Simulation summary

At the r2SCAN meta-GGA level, Co hopping between interstitial positions in Ta (#136) (remark: not checked against measurements) shows a transition-state solution energy of Co, highest saddle, vs. elemental bulk Co of 2.62 eV.
According to RPBE on r²SCAN geometries, Au hopping between interstitial positions in MoSi2 (#139) (remark: not checked against measurements; may not be converged with the cell's size) has a transition-state solution energy of Au, highest saddle, vs. elemental bulk Au of 6.97 eV.
At the r2SCAN meta-GGA level, Co hopping between interstitial positions in ZrB2 (#191) (remark: not checked against measurements; may not be converged with the cell's size) shows a transition-state solution energy of Co, highest saddle, vs. elemental bulk Co of 7.85 eV.
According to RPBE on r²SCAN geometries, Ru hopping between interstitial positions in Nb (#229) (remark: not checked against measurements) has a transition-state solution energy of Ru, highest saddle, vs. elemental bulk Ru of 2.52 eV.
According to optB86b-vdW on r²SCAN geometries, Cu migration by the interstitial mechanism in W (Pm-3n) (remark: not checked against measurements) has a transition-state solution energy of Cu, highest saddle, vs. elemental bulk Cu of 6.30 eV.
According to r2SCAN meta-GGA, Cu migration by the interstitial mechanism in TiB2 (P6/mmm) (remark: not checked against measurements; may not be converged with the cell's size) has a transition-state solution energy of Cu, highest saddle, vs. elemental bulk Cu of 9.04 eV.
According to optB86b-vdW on r²SCAN geometries, Ru hopping between interstitial positions in HfB2 (#191) (remark: not checked against measurements; may not be converged with the cell's size) has a transition-state solution energy of Ru, highest saddle, vs. elemental bulk Ru of 11.97 eV.
At the RPBE on r²SCAN geometries level, Ag migration by the interstitial mechanism in WSi2 (I4/mmm) (remark: not checked against measurements; may not be converged with the cell's size) shows a transition-state solution energy of Ag, highest saddle, vs. elemental bulk Ag of 9.49 eV.
At the RPBE on r²SCAN geometries level, Li hopping between interstitial positions in Ti2N (#136) (remark: not checked against measurements) shows a transition-state solution energy of Li, highest saddle, vs. elemental bulk Li of 3.50 eV.
According to optB86b-vdW on r²SCAN geometries, Mn hopping between interstitial positions in Ti (#194) (remark: not checked against measurements) has a transition-state solution energy of Mn, highest saddle, vs. elemental bulk Mn of 1.34 eV.
At the optB86b-vdW on r²SCAN geometries level, Ru hopping between interstitial positions in Hf (#194) (remark: not checked against measurements; a lower path may be missing) shows a transition-state solution energy of Ru, highest saddle, vs. elemental bulk Ru of 1.88 eV.